cubic Rh (space group Fm-3m, #225), V randomly substituted for Rh, concentration of 2.9 per 100 host sites, no thermal vibrations, isotropic average by r²SCAN + Kubo-Greenwood on PBEsol geometries → ρ_res 7.1 μΩ-cm, specific residual resistivity of the defects ρ0/c 2.5 μΩ cm per % of sites
Al3Sc (space group Pm-3m), randomly placed Ir atoms on Al sites, 12.0 per 100 lattice sites, or 16% of the Al sites, atoms at rest, averaged over directions by r²SCAN + Kubo-Greenwood on PBEsol geometries → ρ_res 131 μΩ-cm, specific residual resistivity of the defects ρ0/c 11 μΩ cm per % of sites
cubic ZrN (space group Fm-3m, #225), Ta randomly substituted for Zr, Zr-site fraction 24%, overall site fraction 12.0/100, no phonons, direction-averaged by LDA + Kubo-Greenwood on PBEsol geometries (remark: spin-orbit coupling, which is left out, could raise it) → ρ_res 7.2 μΩ-cm, specific residual resistivity of the defects ρ0/c 0.60 μΩ cm per % of sites
Al (space group Fm-3m), randomly placed Br atoms on Al sites, 5.8 per 100 lattice sites, atoms at rest, averaged over directions by PBEsol + Kubo-Greenwood (remark: the lattice partly rebuilt itself on relaxing; a cell changed shape, which a film might not allow) → ρ_res 23.9 μΩ-cm, specific residual resistivity of the defects ρ0/c 4.1 μΩ cm per % of sites
orthorhombic NiSi (space group Pnma, #62), S randomly substituted for Si, Si-site fraction 12%, overall site fraction 6.2/100, no phonons, direction-averaged by LDA + Kubo-Greenwood on PBEsol geometries → ρ_res 70.9 μΩ-cm, specific residual resistivity of the defects ρ0/c 11 μΩ cm per % of sites
cubic CoSi2 (space group Fm-3m, #225), anti-site disordering, LRO parameter S = 0.50 (S = 1 ordered, S = 0 random), ferromagnetic starting moments, static lattice, direction-averaged, two-current model with spin channels in parallel by r²SCAN + Kubo-Greenwood on PBEsol geometries (remark: not checked against measurements; spin mixing could raise it; the lattice partly rebuilt itself on relaxing; a cell changed shape, which a film might not allow; not fully relaxed; this functional tends to overestimate metals' moments) → ρ_res 213 μΩ-cm
Ir (space group Fm-3m), randomly placed F atoms on Ir sites, 2.9 per 100 lattice sites, atoms at rest, averaged over directions by PBEsol + Kubo-Greenwood (remark: many defects may have changed form on relaxing; not fully relaxed) → ρ_res 14.4 μΩ-cm, specific residual resistivity of the defects ρ0/c 5.0 μΩ cm per % of sites
orthorhombic TiSi2 (space group Fddd, #70), Al randomly substituted for Si, Si-site fraction 18%, overall site fraction 11.9/100, no phonons, direction-averaged by r²SCAN + Kubo-Greenwood on PBEsol geometries → ρ_res 29.4 μΩ-cm, specific residual resistivity of the defects ρ0/c 2.5 μΩ cm per % of sites